When carbon at the (11-23)[1-100] symmetric tilt grain boundary in hcp ruthenium (one solute atom per 0.83 nm²) is calculated with r²SCAN (remark: this method missed its lab check), the minimum segregation energy over all sites, relative to an interstitial site in bulk Ru (negative if bound) is -1.21 eV.